Simulation summary

According to HSEsol, Ir substituting for Cu in Cu3N (Pm-3m) (1 in 24) (remark: doubtful: the moment doesn't fit the electron count, so bands are partly filled on this k-mesh) has a theoretical gap between filled and empty levels of 0.000 eV, a net spin moment of the cell of 0.998 μB and a largest spin moment on one atom of 0.708 μB.
At the r²SCAN level, the Se_S defect (site 2 of 2) in a sheet of W₃MoS₄Te₄ (site fraction 1/12) shows an ionization energy of 5.22 eV.
According to HSE, AuPO4 (C2/c) has a lattice constant a of 7.674 Å, a lattice constant b of 6.029 Å and a lattice constant c of 7.703 Å.
According to PET-OMat-S (machine-learned potential), a (112̄0)-oriented surface of trigonal Ca₂MgIn₆ (P3̄m1, #164) (9.6 Å slab) has a surface energy of 0.53 J/m2.
According to MACE-MPA-0 (machine-learned potential), monoclinic As₉SeS₅ (Cm, #8) (remark: doubtful: it includes the strain energy of another functional's geometry) has an energy of mixing from As3Se2 and As3S2 in the R-3m structure of -2.276 meV/atom.
According to r²SCAN, monoclinic Hf₃Ta₂AlC₂ (Cm, #8) has a density of states within about 0.4 eV of the Fermi level of 0.507 states/eV per atom.
According to r²SCAN, the Br_O defect (6-fold site) in orthorhombic SrCu₂O₃ (Cmmm, #65) (site fraction 1/18) has a density of states within about 0.4 eV of the Fermi level of 0.317 states/eV per atom.
At the r²SCAN level, a (100)-oriented surface of tetragonal In₅N₂P₂Sb (I4̄m2, #119) (7.8 Å slab) shows a work function of 4.11 eV.
According to r²SCAN, the Sᵢ⁰ defect in tetragonal SrAc₂S₂H₄ (I4/mmm, #139) (45-atom supercell, referenced to the pure elements) has a formation energy of -1.46 eV.
At the GGA-PBEsol level, a (110)-oriented surface of tetragonal Mg₃Y₂Sc (P4/mmm, #123) (7.8 Å slab) shows a surface energy of 1.07 J/m2.
According to GGA-PBEsol, the (10-11) surface of Fe2O3 (R-3c) (5.8 Å film) has a net magnetic moment of 0.80 μB/atom.
According to r2SCAN+rVV10, the v_Co⁰ defect in tetragonal CaCoMnGe₂ (I4̄m2, #119) (25-site supercell) (remark: doubtful: the cells may be in different spin or electronic states, so their differences needn't come from the stated change) has a density of states within about 0.4 eV of the Fermi level of 0.548 states/eV per atom, a spin polarisation near the Fermi level of 2.37 % and a net spin moment of the cell of 20.13 μB.